{"formula": "Ga(NH2)2⁺ + NH2 + 2e⁻ channel in electron ionization of gas-phase Ga(NH2)3", "xc": "PBE0-D3(BJ)//ωB97X-D3(BJ)", "remark": "not checked against measurements", "thermochemical threshold at 0 K [eV]": 10.30}
{"formula": "the gas-phase dissociative ionization e⁻ + MeCHO → CH2CHO⁺ (rearranged) + H + 2 e⁻", "case": "parent molecule: acetaldehyde", "xc": "r²SCAN-D4//ωB97X-D3(BJ)", "thermochemical threshold at 0 K [eV]": 13.09}
{"formula": "gas-phase dissociative ionization e⁻ + InHEt2 → InEt2⁺ + H + 2 e⁻", "xc": "ωB97M-V//ωB97X-D3(BJ)", "remark": "not checked against measurements", "thermochemical threshold at 0 K [eV]": 8.70}
{"formula": "TiHCl + H⁻ channel of DEA to gaseous TiH2Cl", "xc": "PBE0-D3(BJ)//ωB97X-D3(BJ)", "remark": "not checked against measurements", "thermochemical threshold at 0 K [eV]": 1.82}
{"formula": "SiCl2⁻ formation by electron attachment to gas-phase SiCl2Br with loss of a neutral bromine atom", "xc": "r²SCAN-D4//ωB97X-D3(BJ)", "remark": "not checked against measurements", "thermochemical threshold at 0 K [eV]": 1.13}
{"formula": "the gas-phase dissociative ionization e⁻ + CHFBr2 → CFBr2 + H⁺ + 2 e⁻", "xc": "PBE0-D3(BJ)//ωB97X-D3(BJ)", "thermochemical threshold at 0 K [eV]": 17.56}
{"formula": "gas-phase dissociative electron attachment e⁻ + MoCp2(NH2) → MoCp2 + NH2⁻", "xc": "PBE0-D3(BJ)//ωB97X-D3(BJ)", "remark": "not checked against measurements", "thermochemical threshold at 0 K [eV]": 1.71}
{"formula": "gas-phase dissociative electron attachment e⁻ + BMe(NEtMe) → B(NEtMe) + CH3⁻", "xc": "ωB97M-V//ωB97X-D3(BJ)", "remark": "not checked against measurements", "thermochemical threshold at 0 K [eV]": 2.77}
{"formula": "WO2H⁺ formation from gas-phase WO2H2 (e⁻ + WO2H2 → WO2H⁺ + H + 2e⁻)", "xc": "CCSD(T)//ωB97X-D3(BJ)", "remark": "not checked against measurements; some of this molecule's thresholds have a large triples correction", "thermochemical threshold at 0 K [eV]": 12.31}
{"formula": "gas-phase dissociative ionization e⁻ + Si(SiMe3)Cl2 → SiCl2 + SiMe3⁺ + 2 e⁻", "xc": "PBE0-D3(BJ)//ωB97X-D3(BJ)", "remark": "not checked against measurements", "thermochemical threshold at 0 K [eV]": 8.18}
{"formula": "the gas-phase dissociative electron attachment e⁻ + Ge(vinyl)2 → Ge(vinyl) + C2H3⁻", "xc": "B2GP-PLYP-D3(BJ)//ωB97X-D3(BJ)", "remark": "not checked against measurements", "thermochemical threshold at 0 K [eV]": 2.67}
{"formula": "gas-phase dissociative electron attachment e⁻ + CF3CH=CF2 → CF2=CH⁻ + CF3", "case": "parent molecule: 1,1,3,3,3-pentafluoropropene", "xc": "B2GP-PLYP-D3(BJ)//ωB97X-D3(BJ)", "remark": "not checked against measurements", "thermochemical threshold at 0 K [eV]": 2.82}
{"formula": "gas-phase dissociative ionization e⁻ + SiMe(OH)2 → SiMe(OH)⁺ + OH + 2 e⁻", "xc": "r²SCAN-D4//ωB97X-D3(BJ)", "remark": "not checked against measurements", "thermochemical threshold at 0 K [eV]": 12.01}
{"formula": "dissociative ionization of gaseous IrO2I into IrOI + O⁺ + 2 e⁻ by electron impact", "xc": "ωB97M-V//ωB97X-D3(BJ)", "remark": "not checked against measurements; includes a large, rough spin-orbit shift; a ground state's spin is unsure; spin-contaminated", "thermochemical threshold at 0 K [eV]": 18.73}
{"formula": "the gas-phase dissociative electron attachment e⁻ + c-C4H7F → C4H6F (SMILES F[C]1CCC1) + H⁻", "case": "parent molecule: fluorocyclobutane", "xc": "CCSD(T)//ωB97X-D3(BJ)", "remark": "not checked against measurements", "thermochemical threshold at 0 K [eV]": 3.52}
{"formula": "the gas-phase dissociative electron attachment e⁻ + SnH3(SiMe3) → SnH2(SiMe3) + H⁻", "xc": "ωB97M-V//ωB97X-D3(BJ)", "remark": "not checked against measurements", "thermochemical threshold at 0 K [eV]": 2.36}